With hybrid DFT (HSE06), we obtain for Ca on Al's site next to F on O's site in alpha-Al2O3 (R-3c) (in its lowest form at each charge) (remark: the supercell may bias an open shell's anisotropy; not checked against measurements) a formation energy shift per percent of tensile biaxial (001) strain, q = +1, at E$_F$ = E$_V$ of -277 meV/%, a minimum ∂E$_{form}$/∂ε over orientations, uniaxial tension along [100] with lateral relaxation, charge state +1, Fermi level at E$_v$ of -148 meV/% and a max. dE_f/dε over orientations (uniaxial stress ∥ [100], tensile ε > 0, q = +1, E$_F$ = E$_{VBM}$) of -50 meV/%. Calculations on perovskite-phase BaZrO$_3$ with 2 neodymium substituted for barium and 1 barium vacancy for every 8 formula units (most favourable arrangement found, vanishing stress tensor, Pmm2, pseudocubic setting a ≤ b ≤ c, single domain at 0 K, mechanically clamped) with DFT (PBEsol) (remark: the same calculation in r2SCAN+rVV10 missed its lab check; the cell is polar, so this may be a frozen ferroelectric's response) yield an orientationally averaged static dielectric constant of 36.7, a static k-value in the a direction of 34.0, a static dielectric constant along b of 34.5 and a static permittivity ε$_c$ of 41.5. Calculations on a Sc substitutional on Ga neighboring an interstitial Be atom in Ga1 N1 (charge +2, atom: Be with 3 N at 1.63 to 1.68 Å and 5 Ga at 2.24 to 2.57 Å, part of the defect) with r2SCAN ΔSCF (remark: such values missed their lab check, which had only other elements) yield a Be 1s core-level binding energy shift relative to substitutional Be on the Ga site in charge state -1 of 2.50 eV. With DFT (r2SCAN), we obtain for an In atom (bonded to 5 O at 2.08 to 2.38 Å) in amorphous phase of In-Ga-Zn-O with 5:1:6 cation stoichiometry (defect-free, melt-quenched sample 6) (remark: such values missed their lab check, which had only other elements; a learned potential made the glass) a ¹¹⁵In nuclear quadrupole coupling constant (C_Q) of 296 MHz and a quadrupole asymmetry parameter η of 0.33. With HSE06 (relaxed in HSE06), we obtain for interstitial hydrogen in amorphous gallium zinc oxide (Ga:Zn = 1:1) (remark: a learned potential made the glass; the activation energy is too high, to judge by measurements) an inter-sample standard deviation of the long-range activation barrier for migration from the deepest site, charge state +1 of 0.12 eV. Calculations on the gas-phase dissociation GaCl2(hmds) → GaCl(hmds) + Cl (hmds: bis(trimethylsilyl)amido) with r2SCAN-D4//ωB97X-D3(BJ) (remark: not checked against measurements) yield a dissociation energy at 0 K of 4.26 eV. Calculations on the product complex of the gas-phase protolysis Cu(P(CH3)3)Cp + HCOOH → Cu(P(CH3)3)(HCOO) + CpH (S = 0) with ωB97M-V//ωB97X-D3(BJ) (remark: not checked against measurements) yield an enthalpy minus the summed enthalpies of the isolated reactants, all at 298 K of -45.6 kJ/mol. With HSE06 on r2SCAN geometries, we obtain for a Ga atom (neighbours O at 1.78, 1.83, 1.85 and 1.95 Å; nearest metal Ga at 3.00 Å; 3.45 Å from the defect) at interstitial H (charge +1; as a hydroxyl; nearest metals In at 2.6 Å, In at 2.6 Å, In at 2.6 Å, Zn at 2.7 Å and Zn at 3.0 Å) in a-InGaZnO$_4$ (cooling rate 3 K/ps) (remark: such values missed their lab check; a learned potential made the glass; the sign means little, as η is near 1) a ⁷¹Ga QCC (C_Q) of -31.4 MHz and a quadrupole asymmetry parameter η of 0.92.